Computed values

formula  space group  system  functional  WF [eV]
RuSb  Pnma, No. 62  (101) face  r2SCAN+rVV10  4.75